Calculated properties

At the r²SCAN+rVV10 level, a rutile TiO₂ supercell (8 formula units) containing 1 oxygen vacancy and 2 Al substituting for Ti (lowest arrangement found, (101) film strained 50% of the way to the lattice of IrO2, space group P1) (remark: not checked against measurements) shows a relative contribution of O orbitals to the VB edge of 0.98, a Ti character of the CBM of 0.89 and an O character of the CBM of 0.09.
According to r²SCAN+rVV10, KTaO₃ perovskite (pseudomorphic (001) layer, equibiaxial strain -1%, crystal symmetry P4mm) (remark: not checked against measurements) has a relative contribution of O orbitals to the VB edge of 1 and a Ta character of the CBM of 0.94.
According to r²SCAN+rVV10, rutile-type TiO₂ with 1 Sc and 1 V substituted on the Ti sublattice per 8-formula-unit cell (lowest in energy of the arrangements tried, cell shape and volume relaxed, space group P1) (remark: not checked against measurements) has a relative contribution of O orbitals to the VB edge of 0.98, a V character of the CBM of 0.68, an O character of the CBM of 0.15 and a Ti character of the CBM of 0.15.
According to r²SCAN+rVV10, SrTiO₃ (perovskite, 4 f.u. cell, 1 Nb in place of Ti, 1 N in place of O) (lowest in energy of the arrangements tried, cell shape and volume relaxed, space group P4) (remark: not checked against measurements) has a relative contribution of O orbitals to the VB edge of 0.60, a relative contribution of N orbitals to the VB edge of 0.31, a relative contribution of Nb orbitals to the VB edge of 0.05, a Ti character of the CBM of 0.76 and a Nb character of the CBM of 0.19.
According to r²SCAN+rVV10, BaTiO₃ perovskite (epitaxial (001) film at -1% misfit strain, monoclinic Cm) (remark: not checked against measurements; functionals give different space groups) has a relative contribution of O orbitals to the VB edge of 0.99, a Ti character of the CBM of 0.93 and an O character of the CBM of 0.06.
According to r²SCAN+rVV10, rutile TiO2 with 2 Ga for Ti and 1 Mo for Ti in 8 formula units (lowest arrangement found, stress-free, space group Imm2) (remark: not checked against measurements) has a relative contribution of O orbitals to the VB edge of 0.99, a Mo character of the CBM of 0.55, a Ti character of the CBM of 0.23 and an O character of the CBM of 0.22.
According to r²SCAN+rVV10, (Al, Ta) co-doped anatase TiO₂ (1 Al_Ti + 1 Ta_Ti in 8 f.u.) (lowest-energy arrangement identified, zero stress, space group P4̄2m) (remark: not checked against measurements) has a relative contribution of O orbitals to the VB edge of 0.97 and a Ti character of the CBM of 0.98.
At the r²SCAN+rVV10 level, perovskite SrTiO3 with 5 Hf for Ti in 8 formula units (one quasi-random cell, stress-free, space group P1) (remark: not checked against measurements) shows a relative contribution of O orbitals to the VB edge of 0.97, a Ti character of the CBM of 0.83, an O character of the CBM of 0.08 and a Hf character of the CBM of 0.07.
At the r²SCAN+rVV10 level, rutile TiO₂ ((001)-oriented film, in-plane lattice constants fixed to those of IrO₂, space group P42/mnm) (remark: not checked against measurements) shows a relative contribution of O orbitals to the VB edge of 1 and a Ti character of the CBM of 0.97.
According to r²SCAN+rVV10, anatase TiO₂ co-doped with 2 Ga on Ti and 2 Cl on O sites per 8 formula units (lowest in energy of the arrangements tried, cell shape and volume relaxed, space group P21) (remark: not checked against measurements; the anatase cell is probably only metastable) has a relative contribution of O orbitals to the VB edge of 0.93 and a Ti character of the CBM of 0.97.
At the r²SCAN+rVV10 level, a rutile TiO₂ supercell (8 formula units) containing 1 oxygen vacancy and 2 Al substituting for Ti (most energetically favorable configuration examined, (100) film with -2% biaxial misfit strain, symmetry P1) (remark: not checked against measurements) shows a relative contribution of O orbitals to the VB edge of 0.97, a Ti character of the CBM of 0.88 and an O character of the CBM of 0.10.
At the r²SCAN+rVV10 level, a rutile TiO₂ supercell (8 formula units) containing 1 oxygen vacancy and 1 Sr substituting for Ti (most stable of the configurations tested, unstressed, monoclinic Cm) (remark: not checked against measurements) shows a relative contribution of O orbitals to the VB edge of 0.98, a Ti character of the CBM of 0.92 and an O character of the CBM of 0.08.